First-principles data

C28H22N4O2 (P-1, No. 2) by r²SCAN+SOC -> energy separation of the spin-split valence bands 0.00 meV, α (VB spin splitting) 0.00 eV Å, spin splitting of the conduction band 0.00 meV, conduction-band spin-splitting coefficient α 0.00 eV Å